Computed values

According to DFT-r2SCAN, Sb-121 Mossbauer data on CsSbTeO$_{6}$ (P312) has an isomer shift against InSb (Sb) of 7.76 mm/s, a quadrupole coupling (Sb) of -1.98 mm/s, a field gradient Vzz (Sb) of 4.52 ×10²¹ V/m² and a field gradient's asymmetry (Sb) of 0.00.